MoSi₂ (I4/mmm, #139), freestanding [110]-oriented nanowire, 2 nm in diameter,, 106 atoms per unit cell, composition Mo₃₆Si₇₀, T = 300 K, transport along the wire axis
functional: DFT-r2SCAN
remark: not checked against measurements; magnetic here, unlike the bulk, perhaps spuriously; functionals differ widely on its moments; its moments gain little, and may vanish with more k-points; the k-mesh may miscount a channel
G_ball (ΔEF = -0.2 eV): 8.03 G₀
G_ball (ΔEF = -0.1 eV): 9.19 G₀
G_ball (ΔEF = +0.1 eV): 10.0 G₀
G_ball (ΔEF = +0.2 eV): 11.7 G₀

ZrN (Fm-3m, #225), freestanding [111]-oriented nanowire, 0.62 nm in diameter,, 20 atoms per unit cell, composition Zr₁₀N₁₀, T = 300 K, transport along the wire axis
functional: DFT-r2SCAN
remark: not checked against measurements; magnetic here, unlike the bulk, perhaps spuriously; another spin state competes
G_ball (ΔEF = -0.2 eV): 0.781 G₀
G_ball (ΔEF = -0.1 eV): 0.337 G₀
G_ball (ΔEF = +0.1 eV): 0.660 G₀
G_ball (ΔEF = +0.2 eV): 1.21 G₀

Ru2Al3 (I4/mmm), free-standing 0.92 nm diameter [100] nanowire, 15 atoms per repeat, as Al9Ru6, 300 K, current along the wire
functional: DFT-r2SCAN
remark: not checked against measurements; another spin state competes
ballistic Landauer conductance: 6.38 G₀
ballistic conductance per unit area: 0.750 ×10¹⁵ S/m²
per-area ballistic conductance ratio (G/A)/(G/A)_bulk: 1.54
conductivity relative to bulk at the same constant relaxation time: 1.16

ScAl (Pm-3m, #221), freestanding [111]-oriented nanowire, 1 nm in diameter,, 24 atoms per unit cell, composition Al₁₂Sc₁₂, T = 300 K, transport along the wire axis
functional: RPBE on rescaled r²SCAN geometries
remark: not checked against measurements; partly reconstructed from the ideal cut; very sensitive to the Fermi level
G_ball (ΔEF = -0.2 eV): 1.88 G₀
G_ball (ΔEF = -0.1 eV): 1.47 G₀
G_ball (ΔEF = +0.1 eV): 1.73 G₀
G_ball (ΔEF = +0.2 eV): 1.34 G₀